NH4NaPO3F·H2O in Pc
functional: r2SCAN and r2SCAN+rVV10
remark: signs depend on the cell's orientation
electronic part of the linear electro-optic coefficient r42: -0.25 pm/V
electronic part of the linear electro-optic coefficient r33: 0.31 pm/V
electronic part of the linear electro-optic coefficient r23: -0.26 pm/V
electronic part of the linear electro-optic coefficient r11: -0.55 pm/V
electronic part of the linear electro-optic coefficient r31: -0.05 pm/V
electronic part of the linear electro-optic coefficient r21: 0.02 pm/V

C15 ZrZn2 in Fd-3m
functional: r2SCAN
remark: without LO-TO splitting
highest Γ-point phonon frequency: 264 1/cm

yttrium carbonate in I213
functional: r2SCAN
static k value: 7.3

manganese chromium tin oxide (MnCrSnO6) in P42nm, at a temperature of 600 K
functional: r2SCAN+U
κ_L along a: 7.6 W/(m K)
LTC along the b-axis: 7.6 W/(m K)
c-axis lattice thermal conductivity: 8.7 W/(m K)